Crystal; Space group; Case; Method; Remark; Electron affinity [eV]; measured
CsRbF2; R-3m; (11-20) surface, 8.4 Å film; PBE; -; 0.91; -
Si2GeSn; Pmma; (100) surface, 6.0 Å film, hydrogen-capped; LDA; -; 3.95; -
In2AlSb2As; P3m1; (11-20) face, 11.1 Å thick layer; PBEsol; -; 4.14; -
Al2PSb; R3m; (11-20) face, 4.1 Å thick layer; PBE; -; 3.49; -
SnZnSe2; R3m; 2D slab, 3-layer stack; PBE+D3(BJ); doubtful; 6.10; -
Sb2Se3 (antimony triselenide); -; 2D slab; revPBE+D3(BJ); -; 4.66; -
wurtzite ZnTe; P63mc; (10-10) surface, 3.8 Å film; PBE; -; 3.32; ZnTe (F-43m): electron affinity 3.5 eV (300 K)
Bi2InSbTe3Se3; Cm; 2D slab, 2-layer stack; HSE06@PBE; -; 4.64; -
4H-germanium; P63/mmc; (10-10) face, 13.9 Å film with H-terminated surfaces; LDA; -; 3.69; -
Zn2SeTe; P3m1; (11-20) face, 4.1 Å thick layer; PBEsol; -; 3.06; -
wurtzite indium(III) nitride; P63mc; (10-10) face, 6.2 Å thick layer; r2SCAN; -; 4.49; InN (P63mc): electron affinity 5.8 eV (approximate)
Mg4SSe3; R3m; (11-20) surface, 10.3 Å film; LDA; -; 3.63; -
Tl2SnCl6 (thallium hexachlorostannate); Fm-3m; (111) face, 5.9 Å thick layer; HSE06@PBE; -; 4.30; -
Zn3SSeTe; P3m1; (11-20) surface, 8.2 Å film; HSE06; -; 3.37; -
Al5PAs3Sb; Imm2; (010) face, 4.1 Å thick layer; HSEsol; -; 3.49; -
SnSi5; P3m1; (11-20) surface, 8.0 Å film, hydrogen-capped; HSE06@PBE; -; 3.25; -
rock-salt lutetium mononitride; -; (001) face, 14.3 Å thick layer; PBE; -; 3.12; -
CuPt-ordered Ga2PAs; -; (11-20) face, 3.9 Å thick layer; PBE; -; 3.68; -
HfZrO4 (HZO); Pc; (010) face, 10.1 Å thick layer; PBEsol; -; 3.63; -
PbCd4Se5; Imm2; (100) face, 4.4 Å thick layer; optB88-vdW; -; 3.75; -
Sc3InN4; C2/m; (010) face, 8.0 Å thick layer; PBE; -; 3.31; -
orthorhombic tridymite (silicon dioxide); C2221; (110) face, 4.3 Å thick layer; HSE06@PBE; -; 2.41; SiO2 (amorphous): electron affinity 0.9 eV (300 K, approximate)
ZrSiC2; R3m; (11-20) face, 9.9 Å thick layer; HSE06; -; 2.51; -
SnGeBi4Te8; Cm; sheet, 1 layer; vdW-DF2; doubtful; 5.00; -
InGaAlSb3; Imm2; (100) face, 11.1 Å thick layer; PBEsol; -; 4.15; -
MgTe (magnesium telluride); P63mc; (10-10) face, 4.0 Å thick layer; PBE0@PBE; -; 2.44; -
LiMgN; Pnma; (001) surface, 7.5 Å film; PBE; -; 2.54; -
Pb3CdTe4; C2/m; (100) face, 21.9 Å thick layer; r2SCAN; -; 3.45; -
In2SeS; Pmn21; (100) face, 4.1 Å thick layer; PBE; -; 4.45; -
Sc2InGaO6; P-3m1; (10-10) face, 5.8 Å thick layer; rSCAN; -; 4.39; -
Sb4S3Te3; Cm; 2D slab, 1 layer thick; PBE+D3; doubtful; 4.87; -
GaAlSb2; Cm; (010) surface, 4.4 Å film; HSE06@PBE; -; 3.59; -